First-principles data

We ran r²SCAN on Sr2Cu7Al12 [P-3] and found that its g(EF) is 0.30 per eV per atom.